First-principles data

At the PET-OMat-S (machine-learned potential) level, ordered Zr0.5Ti0.5CrN2 [P4/mmm, #123] (superlattice period 1 + 1) shows an elastic constant C44 of 89.02 GPa, a Poisson's ratio (Hill average) of 0.240, a longitudinal speed of sound in a polycrystal of 7.573 km/s, a transverse speed of sound in a polycrystal of 4.431 km/s and an elastic Debye temperature of 675.9 K.
At the rev-vdW-DF2 level, a sheet of GeSb2S4 (two layers, parallel, S over Ge) shows a binding energy of the two layers of 0.296 J/m².
According to LAK, a 2D sheet of Bi2Se2Te (bilayer, one layer rotated by 180°, Se directly above Bi) has an ionization potential of 5.75 eV.
At the DFT (LDA) level, a 2D sheet of ordered In0.5Ga0.5Te (bilayer, parallel stacking, Te above a hollow site) (remark: doubtful) shows an electron affinity of 4.39 eV.
At the DFT (PBE) level, TiZrN2 [C2/m] shows a theoretical band gap of 0.00 eV.
According to r2SCAN+D3(BJ), a sheet of InBiPBr (two layers, turned 180°, Bi over Br) (remark: doubtful) has a work function of 4.97 eV.
At the HSE06@PBE level, a 2D sheet of Bi2S3 (2L, θ = 180°, S atop S) shows an electron affinity of 5.08 eV.
At the DFT (PBEsol) level, ZrTi [P-6m2] (3 + 3 superlattice) shows a density of 5.910 g/cm³, a mean distance to the nearest neighbour of 2.913 Å, a lattice constant a of 3.039 Å, a lattice constant c of 14.65 Å, a mean distance from Zr to its 12 nearest neighbours of 3.091 Å and a mean distance from Ti to its 12 nearest neighbours of 2.958 Å.
According to PW91, V3Mn3Sn2 [P-6m2] has a density of states within about 0.4 eV of the Fermi level of 0.884 states/eV per atom, a spin polarisation near the Fermi level of 8.20 % and a largest spin moment on one atom of 1.506 μB.
At the PET-MAD-S 1.6 (machine-learned potential) level, BInP2 [P-4m2, #115] shows a bulk modulus of 102 GPa.
According to DFT (r2SCAN), InGaSeS [P21] (2 + 2 superlattice) has a hole mass (harmonic mean over directions) of 0.443 m_e.
At the DFT (PBEsol) level, cubic Laves phase Pd2Sr [Fd-3m, #227] (remark: doubtful: it includes the strain energy of another functional's geometry) shows a formation energy of -0.61 eV per atom.